Computed values

compound, system, method, remark, quadrupole coupling C_Q of ¹⁷O [MHz]
amorphous form of InGaZnO4, "O atom (bonded to 1 Ga and 2 Zn; 3.00 Å from the defect) at an O vacancy holding one H (charge +1; as H on metal; the missing O was bonded to 1 In, 1 Ga and 1 Zn; nearest metals Ga at 1.8 Å, Zn at 2.1 Å, In at 2.4 Å, Zn at 3.0 Å and Ga at 3.5 Å)", LAK on r²SCAN geometries, such values missed their lab check; a learned potential made the glass; includes a lasting rearrangement of the glass, 4.24
amorphous In-Ga-Zn oxide (In:Ga:Zn = 4:2:3), "O atom (bonded to 2 In, 1 Ga and 1 Zn; to 2 In and 1 Ga without the defect; 3.83 Å from the defect) at interstitial H (charge +1; as a hydroxyl; nearest metals Zn at 2.3 Å, In at 2.4 Å, Ga at 2.5 Å, Zn at 2.7 Å and In at 3.0 Å)", HSE06 on r²SCAN geometries, such values missed their lab check; a learned potential made the glass; includes a lasting rearrangement of the glass, -3.43